H-covered 4H-SiC(000-1) with one adatom bound to each topmost C, etch step (*Si)3CH + F2(g) → (*Si)2CHF + *SiF (F2 breaking the C-Si back bond), supercell cross-section 0.98 nm² by r²SCAN+rVV10 (remark: on the hexagonally stacked one of this polytype's two terraces) → length of the newly formed C–F bond in the product 1.41 Å, length of the newly formed Si–F bond in the product 1.70 Å